Computed values

decomposition of surface-bound CH2N to surface-bound CH2 and nitrogen adatom on Ru(10-15)
functional: optB88-vdW//rev-vdW-DF2
remark: the same calculation in rev-vdW-DF2 missed its lab check
forward barrier E_a,fwd, referenced to the adsorbed reactant: 0.89 eV

reaction Mo(CH2CHCH2)Cp(CO)2* → Mo(cyclo[CCHCHCHCH])(CH2CHCH2)(CO)2* + H* on Mo(110) precovered with 1.7 CH2CHCH2 per nm², A = 1.75 nm²
functional: optB88-vdW//rev-vdW-DF2
remark: the same calculation in rev-vdW-DF2 missed its lab check on clean surfaces' barriers; an adsorbed state may be short-lived
forward barrier E_a,fwd, referenced to the adsorbed reactant: 1.20 eV